Simulation summary

## CuMgZnInSe₄ (space group I4̄)
DD-r2SCANH with spin-orbit coupling results
calculated electronic band gap: 1.8 eV

## CsCe(BO₃)(CN₂) (space group P1̄)
HSE06 hybrid DFT results
calculated electronic band gap: 2.4 eV

## Tl2MoO6 (space group C2/c)
r2SCAN meta-GGA results
calculated electronic band gap: 1.1 eV

## Mg₄HfN₄ (space group R3̄m)
r2SCAN meta-GGA results
calculated electronic band gap: 2.2 eV

## NaLi₂Mn₄N₃S (space group P4mm)
HSE06 hybrid DFT results
calculated electronic band gap: 0.0 eV

## Ta3O4N (space group P-1)
r2SCAN meta-GGA results
calculated electronic band gap: 0.0 eV

## MnPt2B (space group Cmcm)
r2SCAN meta-GGA results
calculated electronic band gap: 0.0 eV

## SiSeF₈ (space group F4̄3m)
r2SCAN+rVV10 results
calculated electronic band gap: 3.9 eV